Relaxed structures from a DFT study of the reaction SiH3Cl* → SiH3* + Cl* on Si-terminated NbSi2(10-12) precovered with 16.3 F per nm²

They can include metastable forms and reference structures, such as a clean host or a free molecule. Learned potentials proposed many of the starting structures, and made any amorphous part.

A slab (F25Nb27Si60), relaxed in rev-vdW-DF2 with the first 45 atoms held:
112
Lattice="14.3393 0 0 -4.658 10.7008 0 0 0 25" pbc="T T F"
Si 10.837 1.617 6
Si 6.56 2.243 6.037
Si -0.275 5.184 6
Si 9.787 5.81 6.037
Si 2.952 8.751 6
Si -1.325 9.377 6.037
Si 13.782 0.504 6.487
Si 2.67 4.071 6.487
Si 5.897 7.638 6.487
Nb 8.364 0.541 6.881
Si 4.105 1.081 6.863
Nb 11.592 4.108 6.881
Si 7.332 4.648 6.863
Nb 0.479 7.674 6.881
Si 10.559 8.215 6.863
Nb 0.284 2.986 7.313
Nb 3.511 6.553 7.313
Nb 6.738 10.12 7.313
Nb 1.702 0.082 7.744
Nb 4.929 3.648 7.744
Nb 8.156 7.215 7.744
Si 9.119 3.031 7.763
Si -1.993 6.598 7.763
Si 1.234 10.165 7.763
Si 12.238 1.901 8.138
Si 1.126 5.468 8.138
Si 4.353 9.035 8.138
Si 6.803 2.023 8.588
Si 2.526 2.649 8.626
Si 10.03 5.59 8.588
Si 5.753 6.216 8.626
Si -1.082 9.157 8.588
Si 8.981 9.783 8.626
Si 9.748 0.911 9.076
Si -1.364 4.478 9.076
Si 1.863 8.045 9.076
Nb 4.331 0.947 9.47
Si 0.071 1.487 9.451
Nb 7.558 4.514 9.47
Si 3.298 5.054 9.451
Nb 10.785 8.081 9.47
Si 6.525 8.621 9.451
Nb 10.589 3.393 9.901
Nb -0.523 6.96 9.901
Nb 2.704 10.526 9.901
Nb 11.995 0.525 10.344
Si 5.062 3.391 10.298
Nb 0.893 4.079 10.335
Si 8.308 7.046 10.343
Nb 4.098 7.625 10.385
Si -2.758 10.595 10.389
Si 8.225 2.271 10.715
Si 11.461 5.859 10.699
Si 0.374 9.445 10.819
Si 1.663 6.558 11.092
Si 9.251 9.621 11.123
Si 2.775 2.403 11.232
Si 4.933 10.183 11.248
Si 12.823 3.075 11.262
Si 6.005 6.154 11.295
Si 9.002 4.951 11.564
Si -2.043 8.515 11.623
Si 5.754 1.338 11.652
Nb 3.531 4.915 11.913
Nb 0.337 1.335 11.959
Nb 6.838 8.602 12.053
Si 2.544 9.178 12.096
Si 10.28 1.969 12.235
Si -0.793 5.488 12.162
Nb 6.651 3.812 12.293
Nb 9.91 7.415 12.33
Nb 3.535 0.253 12.554
Nb 7.978 0.844 12.935
Nb 11.12 4.487 12.908
Si 1.231 4.321 13.027
Nb 0.198 7.96 12.964
Si 12.396 0.97 13.074
Si 2.863 7.082 13.141
F 0.772 2.779 13.585
F 4.57 3.825 13.574
F 7.577 9.992 13.58
Si 6.899 5.828 13.69
Si -2.289 6.827 13.656
Si 8.6 3.33 13.809
F 8.084 7.072 13.787
F 5.574 8.675 13.92
F 9.974 8.875 14.098
Si -3.992 10.533 14.06
Si 4.032 2.277 14.266
F -2.389 10.348 14.486
F 9.506 4.462 14.647
F 3.604 7.356 14.551
F -1.475 7.894 14.649
Si 4.724 10.008 14.617
Si 0.417 10.4 14.646
F 6.6 0.37 14.693
Si 12.133 2.76 14.657
Si 1.039 5.865 14.751
F 11.726 5.711 14.873
F 0.951 8.837 14.936
F 8.475 2.189 15.002
F 6.119 6.221 15.019
F 2.8 2.797 15.145
F 5.255 2.4 15.316
F 5.967 10.68 15.382
F 0.06 0.237 15.485
F -0.857 3.055 15.48
F 11.084 2.498 15.843
F 2.232 5.622 15.796
F -0.212 5.859 15.755
F 3.902 9.439 15.862
F -0.178 10.66 16.107
